Q: What does PBEsol give for CaPdRhP2 (I-4m2) (on the lattice of CaPdNiP2)?
A: The ρλ along the c-axis is 10.26 10⁻¹⁶ Ω m².